Simulation summary

Mo2P2O(0001) surface [R-3m], 18.6 Å thick by DFT-PBE => work function 4.74 eV
WMoS2Te2 [Pm], free-standing 2D crystal, 1-layer slab by optB88-vdW => density of states within about 0.2 eV of the Fermi level 0.346 states/eV per atom
Co-Al compound Co3Al8 [C2/m] by DFT (LDA) => volume 12.8 Å³/atom
WMoSe4 (tungsten molybdenum selenide) [P-3m1], neutral Se on the W site, 36-atom host supercell by PBE+D3(BJ) => mean outward shift of the defect site's first shell of neighbours 0.124 Å, largest shift of a host atom 0.177 Å